| Compound | Space group | Case | experiment | Functional | Result |
|---|---|---|---|---|---|
| 2H-molybdenum diselenide | - | - | smallest direct gap = 1.6 eV (2H) | HSE06 | calculated least direct gap 1.88 eV |
| monoclinic La4Ac2B2N7 | C2/m | wavelength: 633, thickness: 10 | - | r2SCAN+rVV10 | yellowness b* -3; chroma C* 3; share of sunlight that a flat surface absorbs 73 %; transmittance of daylight through a film 10 nm thick 65 %; width of the hyperbolic range of photon energy 0.38 eV; contrast of the reflectance between polarisations at 633 nm 4 points |
| chalcopyrite copper iron sulfide | - | - | - | r2SCAN | hole mass in the heaviest direction 2.37 mₑ; holes' distance to the next band at their edge 0.07 eV; electrons' least distance to the next band, among the states near their edge 0.13 eV; holes' least distance to the next band, among the states near their edge 0.00 eV |
| hexagonal Ba3Pd2Bi2S | P6_3/mmc | - | - | PBEsol | magnetic moment 0.00 μB per atom |